Calculated properties

LDA predicts that layered hexagonal (held flat) GaN with Zn on 16.7% of the cation sites and Si on 16.7% of the cation sites (clamped to the wurtzite phase's (0001) plane at -2% biaxial strain, one quasi-random Ga32Zn8Si8N48 cell) (remark: not checked against measurements) has a total energy relative to the wurtzite-structure film of 637.2 meV per formula unit.